Computed values

At the DFT (r2SCAN) level, a free-standing 0.91 nm diameter [100] nanowire of NiAl [Pm-3m] (16 atoms per repeat, as Al8Ni8) (remark: magnetic here, unlike the bulk, perhaps spuriously; functionals differ widely on its moments; another spin state competes; another spin state is nearly tied, and may conduct very differently) shows a min. on-site moment μ_min (negative if antiparallel to μ_max) of 0.00 μB and a net total of the atom-resolved magnetic moments (16-atom cell) of 1.64 μB.